H5 Mn1 Rb3 (I4/mcm, no. 140); HSE (remark: not the ground state); calculated widest band gap in the vicinity of the Fermi level 3.649 eV; calculated energy gap between occupied and unoccupied states 3.649 eV; maximum local spin moment 4.391 μB
Ga2 S2 Te1 (I4₁md, no. 109), Ti replacing Ga (Ti(Ga)), 1 out of 12; HSE; calculated widest band gap in the vicinity of the Fermi level 1.776 eV; calculated energy gap between occupied and unoccupied states 1.776 eV; net spin magnetic moment per cell 1 μB; maximum local spin moment 0.846 μB
LaAlTa2O8 (Cm), neutral Al interstitial, 24-atom cell; HISS; calculated widest band gap in the vicinity of the Fermi level 2.897 eV; calculated energy gap between occupied and unoccupied states 1.236 eV; net spin magnetic moment per cell 1 μB; maximum local spin moment 0.344 μB
LiH2N, neutral Li vacancy in a sheet, 48-atom cell; TM (remark: doubtful: the moment doesn't fit the electron count, so bands are partly filled on this k-mesh); calculated widest band gap in the vicinity of the Fermi level 1.422 eV; calculated energy gap between occupied and unoccupied states 0.000 eV